DFT results

compound & space group & system & theory & remark & net μ_spin per cell [Bohr magnetons] & maximum local spin moment [Bohr magnetons] \\
\hline
strontium yttrium oxide & I4₁/amd & K-for-Sr substitution, 1 of 4 replaced & DFT-LDA & - & 0.976 & 0.095 \\
NaScP2S6 & Fdd2 & I substituting for S (site 2 of 3), 1 in 24 & SOGGA & - & 1 & 0.194 \\
Ca2Nb2O7 & Fd-3m & C substituting for O (next to 4 Ca), 1 in 28 & DFT (PBEsol) & doubtful: the moment doesn't fit the electron count, so bands are partly filled on this k-mesh & 2.188 & 1.331 \\
tetragonal calcium tungsten oxide & - & Zr-for-Ca substitution, Zr doping level: 25% & MS0 & doubtful: the moment doesn't fit the electron count, so bands are partly filled on this k-mesh & 1.259 & 0.708 \\
AcGaF₆ & R3̄m & neutral F vacancy, 24 atoms per supercell & MGGAC & - & 1 & 0.348 \\
SrIn₂SnO₆ & R3 & Rb-for-Sr substitution, 1 of 4 replaced & optB88-vdW & - & 1 & 0.155 \\
calcium orthostannate & Pbam & Gd-for-Ca substitution, 1 of 8 replaced & HSE06 hybrid DFT & doubtful & 6.75 & 6.848 \\
PbZnTe₂ & - & neutral Zn vacancy in a sheet, 36 atoms per supercell & r2SCAN meta-GGA & doubtful & 0.499 & 0.039 \\